DFT results

Within DFT-r2SCAN, NaLi11Ag6BiSb5 (Pmm2) is found to have a magnetization M of 0.0 Bohr magnetons per atom.
PbPoO3 (Cc) was studied in r²SCAN+rVV10, where its magnetization M equals 0.0 Bohr magnetons per atom.